DFT results

Q: What does PBE+D4 give for Ca2Cl3Br (space group P3m1)?
A: The enthalpy of formation is -2.51 eV/atom.

Q: What does GGA-PBE give for hexagonal In₂GaAlO₆ (space group P6̄m2, #187) (-0.5% biaxial strain in the (0001) plane)?
A: The unit-cell parameter a is 3.312 Å, the c lattice constant is 12.18 Å, the density is 6.061 g/cm^3, the average nearest-neighbor distance ⟨dNN⟩ is 1.983 Å, the smallest first-neighbour distance of aluminum is 1.893 Å and the distance from Al to its farthest first-shell neighbor is 1.912 Å.

Q: What does GGA-PBEsol give for monoclinic GaAlNP (space group Cm, #8) (+1.6% biaxial strain in the (001) plane)?
A: The theoretical band gap is 0.16 eV.

Q: What does HSE06@PBE give for tetragonal CaGeF₄ (space group P4/nmm, #129)?
A: The theoretical band gap is 5.32 eV.

Task: estimate the GGA-PBEsol result for monoclinic Pd₂CoNiO₄ (space group P2/m, #10) (-1.5% uniaxial strain along [001]).
Answer: average DOS within approximately ±0.2 eV of the Fermi level 0.524 states/eV per atom, spin polarization around the Fermi energy 51.20 %, largest local spin magnetic moment μ_spin 0.606 μB, elastic strain energy 2.426 meV/atom and uniaxial normal stress (compression negative) -4.850 GPa

Task: estimate the MACE-MPA-0 (machine-learned potential) result for trigonal Cu₂InGaO₄ (space group P3̄m1, #164).
Answer: V/N 12.9 Å³ per atom

Task: estimate the PBE+D3(BJ) result for trigonal ordered GaTe₀.₂₅Se₀.₇₅ (space group P3m1, #156) (-0.5% biaxial strain in the (0001) plane).
Answer: electron band mass 0.09 m₀

Q: What does rev-vdW-DF2 give for a sheet of germanium monosulfide (on the lattice of GeSe)?
A: The theoretical Eg^dir is 1.811 eV.